First-principles data

GLLB-SC predicts that trigonal Cd$_2$HgZn$_3$S$_6$ (P3m1, No. 156) has a hole eff. mass (directional harmonic avg.) of 0.520 m₀. DFT (PBEsol) predicts that rhombohedral Mg$_2$InN (R$\bar{3}$m, No. 166) has a formation energy of -0.50 eV per atom. DFT (PBEsol) gives orthorhombic GaAlP$_2$ (Pmm2, No. 25) a transverse acoustic velocity v$_T$ in polycrystalline form of 3.896 km/s and a Debye temperature (elastic) of 472.7 K. DFT (PBEsol) predicts that cubic NaKS (F$\bar{4}$3m, No. 216) has a compression modulus of 24 GPa. vdW-DF-C09 gives hexagonal close-packed nickel a net magnetic moment μ of 0.64 μB/atom. In experiments on Ni (fcc, Fm-3m), the saturation moment per atom is 0.606 μB (0 K). DFT (r2SCAN) gives monoclinic Na$_3$YP$_2$O$_8$ (C2/m, No. 12) an atomic volume of 12.4 Å³/atom. hybrid DFT (HSE06) gives MnPdO4 (P-1) a net magnetic moment μ of 0.00 μB/atom. SOGGA predicts that Al4P3Sb (R3m) (+1.2% uniaxial strain along [0001]) has an electronic DOS in a window of about ±0.2 eV centered on the Fermi energy of 0.082 states/eV per atom, a strain energy per atom of 1.236 meV per atom and an axial stress under uniaxial loading (tensile positive) of 1.490 GPa. DFT (r2SCAN) predicts that trigonal Ca$_2$MgSe$_3$ (P$\bar{3}$m1, No. 164) has a lowest optical phonon frequency at Γ (imaginary shown as negative) of 90.56 1/cm, an average κ$_L$ at 300 K of 5.560 W/(m·K), a phonon thermal conductivity perpendicular to the c-axis at 300 K of 5.086 W/(m·K), a κ$_{ph}$ ∥ c at 300 K of 6.506 W/(m·K) and an average κ$_L$ at 300 K (isotopically pure) of 5.812 W/(m·K). optPBE-vdW predicts that hexagonal PdAlO$_2$ (P6$_3$/mmc, No. 194) (remark: without LO-TO splitting) has a maximum zone-center phonon frequency (no LO-TO splitting) of 753 1/cm. DFT (r2SCAN) gives trigonal GaAl$_2$N$_3$ (P$\bar{3}$m1, No. 164) (pressurized to 4 GPa) an atomic volume of 8.5 Å³/atom. DFT (r2SCAN) predicts that tetragonal ZrHfAg (P4/nmm, No. 129) (at the lattice parameters of ZrTaAg) has a ρ × λ parallel to the c axis of 17.38 10⁻¹⁶ Ω m².